Simulation summary

CH2CC adsorbed on Si-terminated MnP-type RhSi(011) (axes b < a < c)
functional: rev-vdW-DF2
nearest surface Si distance from adsorbate C: 1.80 angstrom
nearest surface Rh distance from adsorbate C: 2.08 angstrom
maximum C-C bond length within the adsorbate: 1.45 angstrom
C–H bond length in the adsorbate: 1.09 angstrom

CH2C(CH2)NC on Ni/Si-terminated NiSi(111)
functional: rev-vdW-DF2
nearest surface Si distance from adsorbate C: 1.84 angstrom
nearest surface Ni distance from adsorbate C: 1.86 angstrom
nearest surface Si distance from adsorbate N: 1.90 angstrom
C–N bond length in the adsorbate: 1.36 angstrom
d(C–C) in the adsorbate: 1.45 angstrom
longest C–H bond in the adsorbed species: 1.10 angstrom

CH3N(CH2)CH2CH2N(CH3)CH3 on Co/Si-terminated CoSi(100)
functional: rev-vdW-DF2
nearest surface Si distance from adsorbate C: 1.95 angstrom
nearest surface Co distance from adsorbate N: 2.08 angstrom
longest C–N bond in the adsorbed species: 1.51 angstrom
d(C–C) in the adsorbate: 1.54 angstrom

CHCHCHCHC surface species on an MoSi2(112) slab (tetragonal, Si-terminated)
functional: rev-vdW-DF2
remark: the surface itself rearranges
nearest surface Si distance from adsorbate C: 1.87 angstrom
nearest surface Mo distance from adsorbate C: 2.29 angstrom
maximum C-C bond length within the adsorbate: 1.55 angstrom
longest C–H bond in the adsorbed species: 1.11 angstrom

cyclo[CCCHCHCH] adsorbed on Sc/Si-terminated ScSi(010) (axes c < a < b)
functional: rev-vdW-DF2
nearest surface Si distance from adsorbate C: 2.07 angstrom
nearest surface Sc distance from adsorbate C: 2.32 angstrom
maximum C-C bond length within the adsorbate: 1.50 angstrom
longest C–H bond in the adsorbed species: 1.10 angstrom

Ti(CH3)2Cp2 adsorbed on Si-terminated C49-TiSi2(021) (axes a < c < b)
functional: rev-vdW-DF2
nearest surface Si distance from adsorbate C: 1.93 angstrom
nearest surface Ti distance from adsorbate C: 2.67 angstrom
nearest surface Ti distance from adsorbate H: 2.13 angstrom
longest Ti–C bond in the adsorbed species: 2.61 angstrom
maximum C-C bond length within the adsorbate: 1.43 angstrom

cyclo[CCHCHCHCH] adsorbed on Si-terminated CoSi2(111)
functional: rev-vdW-DF2
nearest surface Si distance from adsorbate C: 1.90 angstrom
nearest surface Co distance from adsorbate C: 2.13 angstrom
maximum C-C bond length within the adsorbate: 1.50 angstrom
C–H bond length in the adsorbate: 1.09 angstrom

1,3-dimethylimidazol-2-ylidene adsorbed on amorphous SiO2 with 4.1 F per nm², molecular adsorption, coverage 0.69 nm⁻²
functional: r²SCAN+rVV10
remark: one small patch, and a learned potential made the glass; the surface is metastable, as it has a lower form
minimum C-Si distance between adsorbate C and surface Si: 2.01 angstrom
largest Δr(C–N) upon adsorption: 0.011 angstrom

Si-terminated IrSi(011) slab (axes b < a < c) carrying adsorbed CH2NH
functional: rev-vdW-DF2
nearest surface Si distance from adsorbate C: 1.96 angstrom
nearest surface Si distance from adsorbate N: 1.84 angstrom
nearest surface Ir distance from adsorbate N: 2.23 angstrom
C–H bond length in the adsorbate: 1.10 angstrom
C–N bond length in the adsorbate: 1.51 angstrom
N–H bond length in the adsorbate: 1.03 angstrom

CH3C(CH2)CH3 adsorbed on Si-terminated TaSi2(10-12)
functional: rev-vdW-DF2
nearest surface Si distance from adsorbate C: 1.93 angstrom
maximum C-C bond length within the adsorbate: 1.57 angstrom

CH3 on the 2×1 Si(100) surface, each dimer half OH- and half H-terminated, with the OH ends all on one side of the row, molecular adsorption, coverage 0.85 nm⁻²
functional: r²SCAN+rVV10
remark: a self-trapped state could be lower; the gap nearly closes, so it's sensitive to the cell and method; at best metastable, as a reacted form is lower in r2SCAN+rVV10; a bond of the surface opens
minimum C-Si distance between adsorbate C and surface Si: 1.87 angstrom
largest Δr(C–H) upon adsorption: 0.016 angstrom

Si-terminated PtSi(011) slab (axes b < a < c) carrying adsorbed CH2OH
functional: rev-vdW-DF2
nearest surface Si distance from adsorbate C: 1.93 angstrom
longest C–H bond in the adsorbed species: 1.11 angstrom
C–O bond length in the adsorbate: 1.42 angstrom
O–H bond length in the adsorbate: 0.98 angstrom

CNH adsorbed on Si-terminated NiSi2(111)
functional: rev-vdW-DF2
nearest surface Si distance from adsorbate C: 1.99 angstrom
nearest surface Ni distance from adsorbate C: 1.99 angstrom
nearest surface Si distance from adsorbate N: 1.77 angstrom
C–N bond length in the adsorbate: 1.42 angstrom
N–H bond length in the adsorbate: 1.02 angstrom

tmm adsorbed on Si-terminated tetragonal WSi2(112), tmm: trimethylenemethane
functional: rev-vdW-DF2
nearest surface Si distance from adsorbate C: 1.96 angstrom
maximum C-C bond length within the adsorbate: 1.50 angstrom

CH2NH2 adspecies on the Si termination of NbSi2(10-12)
functional: rev-vdW-DF2
nearest surface Si distance from adsorbate C: 1.92 angstrom
nearest surface Nb distance from adsorbate N: 2.36 angstrom
C–H bond length in the adsorbate: 1.10 angstrom
C–N bond length in the adsorbate: 1.49 angstrom
N–H bond length in the adsorbate: 1.03 angstrom

CH3CHCH2 adsorbed on Si-terminated Mo3Si(110)
functional: rev-vdW-DF2
nearest surface Si distance from adsorbate C: 2.07 angstrom
nearest surface Mo distance from adsorbate C: 2.21 angstrom
C–H bond length in the adsorbate: 1.10 angstrom
maximum C-C bond length within the adsorbate: 1.51 angstrom